Simulation summary

BrF6PPb in P1
functional: r2SCAN meta-GGA
number of electrons in occupied 4p states per Br atom: 5.4
centre of gravity of the occupied Br 4p states with respect to the top of the valence band: -0.86 eV
number of electrons in occupied 2p states per F atom: 5.5
centre of gravity of the occupied F 2p states with respect to the top of the valence band: -4.27 eV

Cu2GaPd4 in P1
functional: r2SCAN meta-GGA
number of electrons in occupied 4p states per Ga atom: 2.1
E_F-referenced center of mass of the occupied Ga 4p partial DOS: -4.01 eV

Ni2Rh2GeSi in Pmc21
functional: r2SCAN meta-GGA
number of electrons in occupied 3d states per Ni atom: 8.9
E_F-referenced center of mass of the occupied Ni 3d partial DOS: -2.01 eV
number of electrons in occupied 4d states per Rh atom: 8.4
E_F-referenced center of mass of the occupied Rh 4d partial DOS: -2.71 eV
number of electrons in occupied 4s states per Ge atom: 1.4
E_F-referenced center of mass of the occupied Ge 4s partial DOS: -9.92 eV

AlIn2PdPt2Zr3 in Amm2
functional: r2SCAN meta-GGA
number of electrons in occupied 4d states per Zr atom: 2.9
E_F-referenced center of mass of the occupied Zr 4d partial DOS: -2.71 eV
number of electrons in occupied 4d states per Pd atom: 9.2
E_F-referenced center of mass of the occupied Pd 4d partial DOS: -4.18 eV
number of electrons in occupied 5d states per Pt atom: 8.9
E_F-referenced center of mass of the occupied Pt 5d partial DOS: -4.21 eV